According to r2SCAN, the (0001) surface of Ni₄AlSi₃ (space group P6̄m2) (no spin) has a γ_surf of 1.4 J m-2.
At the HSE06 level, Cs2TlMnBr3Cl3 (space group I4/mmm) shows a HSE06 mean altermagnetic band splitting of 0.173 eV.
According to r2SCAN+U, Ba₂FeCrO₅ (space group P4/nmm) (remark: the magnetic order is undecided) has a total magnetic moment per atom of 0.2 Bohr magnetons per atom.
At the r2SCAN level, the (210) surface of LuMn₄Si₂ (space group P4₂/mnm) shows a γ_surf of 1.8 J m-2.